According to vdW-DF-C09, Pt$_2$NbCd (P4/mmm) has an E$_f$ of -0.56 eV per atom.
According to r2SCAN meta-GGA, ordered AlTlTe$_{0.5}$Se$_{1.5}$ (P3m1) has an E$_f$ of -0.68 eV per atom.
According to BEEF-vdW, SnSrO$_2$ (Pmmn) has an E$_f$ of -2.12 eV per atom.
According to DFT (PBEsol), Y2TaNbO8 (P2) has an E$_f$ of -3.30 eV per atom.
According to r2SCAN meta-GGA, Hg3MoN4 (Pmn21) has an E$_f$ of 0.52 eV per atom.
According to HSE06 hybrid DFT, Al5P3BiSb (R3m) (remark: doubtful: it includes the strain energy of another functional's geometry) has an E$_f$ of -0.39 eV per atom.
At the HSE06 hybrid DFT level, stannite Cu2HgSnSe4 (I-42m) shows an E$_f$ of -0.39 eV per atom.
At the mBEEF level, Ag$_3$KCs$_2$C$_6$ (C2/m) shows an E$_f$ of 0.21 eV per atom.
According to RPA@r2SCAN, ordered Hf$_{1.5}$Ti$_{0.5}$BiP (P3m1) has an E$_f$ of -0.85 eV per atom.
According to DFT-LDA, Au$_2$SrGeS$_2$Se$_2$ (C2) (remark: doubtful: it includes the strain energy of another functional's geometry) has an E$_f$ of -0.65 eV per atom.
According to DFT (PBEsol), RuLaSrBaO$_6$ (R3) (remark: not the ground state) has an E$_f$ of -2.44 eV per atom.
At the HSE06 hybrid DFT level, OsKF$_6$ (R-3m) shows an E$_f$ of -2.29 eV per atom.
At the r2SCAN meta-GGA level, SrP$_2$O$_6$ (C2/m) shows an E$_f$ of -2.31 eV per atom. Measurements on SrP2O6 (phase not stated) find a formation enthalpy of -587.5 kcal/mol (derived from vapour pressure data, Knudsen effusion).
At the revTPSS level, Al$_2$AuAgLa$_8$ (I4/mmm) (remark: doubtful: it includes the strain energy of another functional's geometry) shows an E$_f$ of -0.24 eV per atom.
At the rSCAN level, Ga$_4$B$_2$As$_3$Sb$_3$ (P3m1) shows an E$_f$ of 0.10 eV per atom.
According to r2SCAN+D4, Al$_2$SSe$_2$ (I4$_1$md) (remark: doubtful: it includes the strain energy of another functional's geometry) has an E$_f$ of -1.05 eV per atom.
At the r2SCAN meta-GGA level, ordered Hg$_{0.4}$Zn$_{0.6}$S$_{0.6}$Te$_{0.4}$ (R3m) shows an E$_f$ of -0.49 eV per atom.
According to r2SCAN+rVV10, Zr4GeSi (I422) has an E$_f$ of -0.84 eV per atom.
At the TM level, MgBaAsBr (P4/nmm) shows an E$_f$ of -1.43 eV per atom.
According to DFT (PBEsol), ZnNiSc$_2$Si$_2$ (Pmm2) (remark: doubtful: it relaxed to a cell whose proportions differ from the given one's by over 8%) has an E$_f$ of -0.74 eV per atom.
According to HSE06 hybrid DFT, In3AlP2As2 (R3m) has an E$_f$ of -0.40 eV per atom.
According to r2SCAN+D3(BJ)-ATM, ordered Hf$_2$Ge$_{0.5}$Si$_{0.5}$ (I422) has an E$_f$ of -0.77 eV per atom.
According to DFT (PBEsol), IrMgNaH$_6$ (F-43m) has an E$_f$ of -0.42 eV per atom.
According to HSE06+D3(BJ), AgCa$_4$As (P2/m) has an E$_f$ of -0.45 eV per atom.